lithium tin sulfide LiSnS2 [R-3m], (10-10) slab, thickness t = 6.5 Å by r2SCAN => surface energy 0.32 J/m2
intermetallic Sc3Pt2Ag3 [P-62m], (10-10) slab, thickness t = 18.8 Å by r2SCAN => surface energy 1.78 J/m2
YCoAl2 [Cmcm], (001) surface, 7.0 Å film by MACE-MPA-0 (machine-learned potential) => surface energy 1.56 J/m2
Hf2Te [C2/m], (100) surface, 22.6 Å film by rev-vdW-DF2 (remark: doubtful: it includes the strain energy of another functional's geometry) => surface energy 1.01 J/m2
intermetallic CoPt [P4/nmm], (001) slab, thickness t = 7.2 Å by MACE-MPA-0 (machine-learned potential) => surface energy 1.45 J/m2
KF [Pm-3m], (110) surface, 9.0 Å film by PET-MAD-S 1.6 (machine-learned potential) => surface energy 0.39 J/m2
intermetallic MgScNiCu [F-43m], (110) slab, thickness t = 6.6 Å by HSE06 (remark: doubtful: it includes the strain energy of another functional's geometry) => surface energy 1.28 J/m2
Co5GeSi4 [P4/m], (110) surface, 18.1 Å film by BEEF-vdW (remark: doubtful: it includes the strain energy of another functional's geometry) => surface energy 1.02 J/m2
ytterbium manganese germanide YbMn2Ge2 [I4/mmm], (100) slab, thickness t = 5.8 Å by HSE06 (remark: doubtful: it includes the strain energy of another functional's geometry) => surface energy 1.21 J/m2
magnesium boride MgB4 [Pnma], (001) slab, thickness t = 11.1 Å by SCAN+rVV10 (remark: doubtful: it includes the strain energy of another functional's geometry) => surface energy 2.56 J/m2
BaGa5 [P6/mmm], (10-10) surface, 7.9 Å film by rev-vdW-DF2 (remark: doubtful: it includes the strain energy of another functional's geometry) => surface energy 0.63 J/m2
inverse Heusler Mn2CoGe, (110) slab, thickness t = 4.0 Å by MACE-MPA-0 (machine-learned potential) => surface energy 1.57 J/m2
ordered AgGaS0.5Se1.5 [C2], (100) slab, thickness t = 16.3 Å by r²SCAN+D3(BJ) => surface energy 0.83 J/m2
intermetallic Cu3ZnAl2 [Imma], (001) slab, thickness t = 6.3 Å by r2SCAN => surface energy 1.14 J/m2
intermetallic Mg6PtGa2 [P-62m], (10-10) slab, thickness t = 6.7 Å by r2SCAN => surface energy 0.90 J/m2
yttrium gold germanide Y3Au2Ge4 [C2/m], (001) slab, thickness t = 16.0 Å by r2SCAN => surface energy 0.99 J/m2
TaNbN2 [P-6m2], (11-20) surface, 5.9 Å film by r2SCAN => surface energy 3.23 J/m2
PdNi2B [Cmcm], (001) surface, 13.3 Å film by r2SCAN => surface energy 2.20 J/m2
CaInClBr2 [Cmcm], (110) surface, 12.2 Å film by r2SCAN => surface energy 0.27 J/m2
intermetallic InSn [I4_1/amd], (110) slab, thickness t = 3.4 Å by HSE06 (remark: doubtful: it includes the strain energy of another functional's geometry) => surface energy 0.52 J/m2
intermetallic WCr [P4/nmm], (001) slab, thickness t = 12.0 Å by LDA (remark: doubtful: it includes the strain energy of another functional's geometry) => surface energy 4.19 J/m2
cobalt hafnium silicide Co2Hf3Si4 [C2/m], (110) slab, thickness t = 14.2 Å by PBEsol => surface energy 2.23 J/m2
GeO2 [C2/m], (110) surface, 11.3 Å film by rigid-ion Morse (force field) => surface energy 2.25 J/m2
lanthanum silver silicide La2AgSi3 [P-6m2], (11-20) slab, thickness t = 6.3 Å by MACE-MPA-0 (machine-learned potential) => surface energy 0.98 J/m2